Simulation summary

Task: estimate the DFT-PBEsol result for orthorhombic AlTiBi$_{2}$O$_{6}$ [No. 38].
Answer: lattice constant a 7.726 Å, lattice constant b 5.479 Å, lattice constant c 5.593 Å, density 8.260 g/cm³, mean distance to the nearest neighbour 1.958 Å and shortest distance from O to its first shell of neighbours 1.871 Å